Simulation summary

At the HSE06-D3(BJ)//r²SCAN+rVV10 with a ωB97M-V cluster correction level, the etch step (*Ge)2(*GeH)Ge(OCH3) + HF(g) → (*Ge)2GeF(OCH3) + *GeH2 (HF breaking the Ge-Ge dimer bond) on Ge(100)-2×1 with the dangling bond of every dimer atom saturated by one H (supercell cross-section 1.28 nm²) (remark: r2SCAN+rVV10 missed its lab check on barriers) shows an activation barrier relative to the adsorbed reactants of 1.67 eV, a transition-state energy relative to the separated reactants of 1.12 eV and a reverse barrier of 1.73 eV.
At the ωB97M-V//r²SCAN+rVV10 level, the etch step (*O)3Si(OH) + HF(g) + HF(g) → (*O)3SiF + HF(g) + H2O(g) (HF replacing OH, with a second HF as the proton's relay) on amorphous SiO2 with an OH coverage of 4.1 nm⁻² (one Si at the site coordinated before the step to O at 1.59, 1.61, 1.64 and 1.65 Å, 1.45 nm² simulation cell) (remark: r2SCAN+rVV10 missed its lab check on barriers; one patch of a glass that a learned potential made; one site of one small amorphous model; the surface is metastable, as it has a lower form) shows an activation barrier relative to the adsorbed state of 1.23 eV, a transition-state energy relative to the separated reactants of -0.04 eV, a reverse activation barrier relative to the adsorbed products of 0.88 eV and an overall activation barrier including product desorption (maximum energy increase from any state to a subsequent one) of 1.23 eV.